First-principles data

Calculations on C$_{24}$H$_{15}$F$_6$O$_8$SbS$_8$ [No. 2] with DFT (LDA) yield a computed band-gap energy of 0.17 eV. Calculations on GeS$_2$ [No. 122] (under uniaxial strain of -1.5% in the [001] direction) with DFT-HSE06 yield a computed band-gap energy of 3.80 eV. As measured, unstrained GeS2 (amorphous) has an optical gap of 3.07 eV. With DFT-HSE06, we obtain for Ba$_3$Sr$_3$Pb$_2$SbGe$_3$ [No. 5] (biaxially strained by +2% in the (010) plane, cell otherwise fixed) a computed band-gap energy of 0.00 eV. With GLLB-SC, we obtain for Bi2InO4F [C2/m] a computed band-gap energy of 4.02 eV.